| Formula | Space group | System | Method | Remark | Result | experiment |
|---|---|---|---|---|---|---|
| wurtzite AlAs | P63mc | - | r²SCAN | - | E above hull 6 meV per atom; energy of cohesion 3.85 eV/atom; crystallographic density D_x 3.70 g/cm³ | AlAs (F-43m): cohesive energy 3.78 eV per atom (bulk 3D crystal); AlAs (zincblende, F-43m): density 3.74 g/cm³ (300 K) |
| tetragonal Ti2FePdSb2 | I-42d | - | r²SCAN | without LO-TO splitting | highest Γ-point phonon frequency 270 cm-1 | - |
| rhombohedral Ge3As2Te6 | R3m | - | r²SCAN + spin-orbit coupling | The undoped crystal's own electrons and holes change the coefficient by 10 μV/K or more up to 10²⁰ per cm³ at 300 K, up to 10²⁰ at 600 K and up to 10²⁰ at 900 K, and the second set's often at heavier doping and lower temperature too. Those values hang on the overlap, and on giving electrons and holes the same relaxation time. r2SCAN can close a real gap. HSE06 gives these bands no gap | intrinsic Seebeck coefficient along the a axis at room temperature 48 μV/K; intrinsic Seebeck coefficient along the a axis at 600 K 34 μV/K; intrinsic Seebeck coefficient along the a axis at 900 K 20 μV/K | - |
| monoclinic TlBS3 | P2_1/c | mobile electrons | r²SCAN + spin-orbit coupling | - | (S²σ/τ)_max at room temperature 7.8 ×10¹⁰ W/(m K² s); (S²σ/τ)_max at T = 600 K 18 ×10¹⁰ W/(m K² s); (S²σ/τ)_max at T = 900 K 24 ×10¹⁰ W/(m K² s) | - |